Computed values

HfGe2N4 (space group P4122), (111) surface
functional: r2SCAN meta-GGA
surface energy: 1.52 J/m²

intermetallic Pt3Ag2Au4 (space group P-3m1, trigonal), (01-12) face
functional: r²SCAN+rVV10
surface energy: 1.49 J/m²

gadolinium tantalum oxide (GdTa3O9) (space group P21/m, monoclinic), (1 0 2) face
functional: r2SCAN meta-GGA
surface energy: 1.05 J/m²

barium technetium oxide (BaTcO3) (space group Pm-3m, cubic), (3 1 0) face
functional: r2SCAN meta-GGA
surface energy: 1.51 J/m²